Computed values

C$_8$H$_{12}$S$_4$ (P$\bar{1}$) by HSE06+D3 (remark: doubtful) → CBM effective mass 2.45 m_0
RuCo$_6$Ag$_3$ intermetallic (P3m1) by DFT (r2SCAN) → formation energy 0.27 eV per atom
magnesium cadmium zinc telluride MgCd$_2$ZnTe$_4$ (P3m1) by DFT (r2SCAN) → average volume per atom 33.2 Å³/atom
potassium aluminum selenide KAlSe$_2$ (I$\bar{4}$2d), at 4 GPa by MN15 → calculated direct gap E$_g$,dir 5.103 eV